nitrided SiO2 on 4H-SiC(11-20), Si atom (bonded to 4 O at 1.60 to 1.64 Å; 6.0 Å from the defect's centre; 3.5 Å into the amorphous SiO2 from the interface) at interstitial H (charge +1; 0.1 Å into the amorphous SiO2 from the interface) in a stack by PBEsol ΔSCF on HSE06 geometries (remark: atoms' shifts narrowly missed their lab check; one small model of the interface; the frozen core made Si's shifts 12% too large in test molecules) => ΔEB(Si 2p) relative to the same atom in the defect-free system 0.34 eV, initial-state Si 2p binding energy shift relative to the same atom in the defect-free structure 0.34 eV, core-hole screening contribution to the Si 2p shift with respect to the same atom in the absence of the defect 0.00 eV